Simulation summary

At the ωB97X-D3(BJ) level, TS(SiH2I2 + SiH4 → SiH3SiH2I + HI, gas-phase silylation) (on the singlet potential energy surface) shows a forming H–I bond length of 2.12 Å and a forming-bond H-I Mayer BO of 0.26.
At the ωB97X-D3(BJ) level, the gas-phase reaction HN(CH3)2 + cyclo[OSiH2OSiH2] → CH3N(CH3)SiH2OSiH2OH (second reactant: a molecular model of a siloxane ring of two Si; surface modeled: silica) shows a length of the first reactant's hydrogen–nitrogen bond undergoing reaction of 1.01 Å, a Mayer bond order of the reacting H-N bond in the first reactant of 0.98, a second reactant's reacting Si–O bond length of 1.68 Å, a Mayer bond order in reactant 2 of the Si–O bond involved in the reaction of 1.06 and a second reactant's Hirshfeld charge on the reaction-site silicon atom of 0.5 e.
At the TASK level, an O-site vacancy near the SiO2 (nitrided)/SiC (4H, polar faces) interface (0.6 Å into the amorphous SiO2 from interface 2, the C face, (000-1), of 4H-SiC against nitrided SiO2, at a site bonded to 1 C + 1 Si) (remark: one site in one model; the same calculation in HSE06 missed its lab check) shows a defect effective U parameter centered on charge state -1 of -1.45 eV.
According to harmonic transition-state theory on r²SCAN+rVV10//rev-vdW-DF2, the reaction CH3NC(CH2)NCH2* → CH3NC(CH2)NCH* + H* on Ru(10-11) (remark: the same calculation in rev-vdW-DF2 missed its lab check on barriers) has a 200 °C forward rate constant, log10(k/s⁻¹) of 10.1, a 300 °C forward rate constant, log10(k/s⁻¹) of 10.6, a 400 °C forward rate constant, log10(k/s⁻¹) of 11.0 and a log10(k_rev/s⁻¹) at 300 °C, per site at unit coverages of 5.7.